First-principles data

Crystal; Symmetry; System; Functional; net Bader charge on As in the ground state [e]; Defect-induced change in the Bader charge on arsenic [e]
zinc blende gallium arsenide; No. 216; Ga-site Hg, charge -1, atom: As with 3 Ga at 2.41 Å and 1 Hg at 2.59 Å, 2.6 Å from the defect; r²SCAN; -0.57; 0.10
zinc blende aluminum arsenide; No. 216; As-site S, charge +1, atom: As with 4 Al at 2.44 to 2.48 Å, 4.0 Å from the defect; r²SCAN; -1.99; 0.00